{"compound": "P at the Σ13 symmetric tilt grain boundary of fcc Cu with boundary plane (510) and tilt axis [001]", "system": "Cu substitutional site, 2.2 Å off the boundary plane, 1 solute/0.98 nm²", "method": "r2SCAN meta-GGA", "remark": "this method missed its lab check", "energy change on moving the solute from a substitutional site in bulk Cu to the segregation site [eV]": -0.37}
{"compound": "cobalt at the coincidence-lattice interface between Cu(111) and the Al-terminated (0001) face of wurtzite-structure AlN", "system": "most open Cu site substituted (one solute per 0.72 nm²), 13:9 commensurate cells, misorientation 13.9°, AlN strains -2.2% and -2.2%", "method": "r2SCAN meta-GGA", "remark": "not checked against measurements; an idealized interface, with no sites tried inside the AlN", "energy change on moving the solute from a substitutional site in bulk Cu to the segregation site [eV]": 0.04}
{"compound": "Ca segregant at the N-terminated Cu(111)/TiN(111) coincidence interface", "system": "1 solute per 0.66 nm², 4:3 surface unit cell match, twist angle 30°, TiN strain -2.4% and -2.4%", "method": "DFT (PBEsol)", "remark": "not checked against measurements; an idealized interface, with no sites tried inside the TiN; may depend strongly on the coverage; the two sides sheared, so it depends on the coverage", "solute binding energy at the most stable site relative to a substitutional site in bulk Cu, negative if bound [eV]": -1.89}
{"compound": "Mn at the coincidence interface of Cu(111) with two sheets of 2H-MoS2", "system": "substituting for Cu 3.1 Å from the interface plane, one solute atom per 1.04 nm², matched at 19:12 surface cells, rotated by 6.6°, MoS2 strained by -0.2% and -0.2%", "method": "r²SCAN+rVV10", "remark": "not checked against measurements; an idealized interface, with no sites tried inside the MoS2", "energy change on moving the solute from a substitutional site in bulk Cu to the segregation site [eV]": -0.05}
{"compound": "Re at the Cu(111)/TaN(0001) coincidence interface with N-terminated WC-type TaN", "system": "1 solute per 0.66 nm², 4:3 surface unit cell match, twist angle 30°, TaN strain -0.6% and -0.6%", "method": "r2SCAN meta-GGA", "remark": "not checked against measurements; an idealized interface, with no sites tried inside the TaN", "solute binding energy at the most stable site relative to a substitutional site in bulk Cu, negative if bound [eV]": -0.93}
{"compound": "Ag impurity at the coincidence interface of (111)-oriented Cu and (110)-oriented W", "system": "interfacial solute density of one atom per 1.11 nm², 10:8 surface cells in coincidence at 5.3°, tungsten layer strained by -0.3% and -2.3%", "method": "RPBE", "remark": "not checked against measurements; an idealized interface, with no sites tried inside the W", "solute binding energy at the most stable site relative to a substitutional site in bulk Cu, negative if bound [eV]": -0.17}
{"compound": "Co impurity at the coincidence interface of (111)-oriented Cu and (110)-oriented Mo", "system": "solute on the most open Cu site, 1.11 nm² per solute atom, 10:8 surface-cell match, 5.3° rotation, Mo strain 0.3% and -1.7%", "method": "r2SCAN meta-GGA", "remark": "not checked against measurements; an idealized interface, with no sites tried inside the Mo", "energy change on moving the solute from a substitutional site in bulk Cu to the segregation site [eV]": -0.21}
{"compound": "interfacial Ni in the coincidence cell of Cu(111) on Ta-terminated trigonal Ta2N(0001)", "system": "most open Cu site substituted (one solute per 0.72 nm²), 13:9 commensurate cells, misorientation 13.9°, Ta2N strains -1.2% and -1.2%", "method": "r2SCAN meta-GGA", "remark": "not checked against measurements; an idealized interface, with no sites tried inside the Ta2N", "energy change on moving the solute from a substitutional site in bulk Cu to the segregation site [eV]": -0.24}